{"formula": "atomic Mg on a single PtSe2 sheet (1T polytype, isolated adatom)", "xc": "r2SCAN+rVV10", "minimum adatom–Se distance in the ground-state adsorption geometry [Å]": 2.60, "height above the topmost atom of the clean surface at the most stable adsorption site [Å]": 1.56, "Bader charge in the ground-state adsorption site [e]": 1.27, "unsigned Hirshfeld spin moment of the adatom in its ground-state adsorption site [μ_B]": 0.00}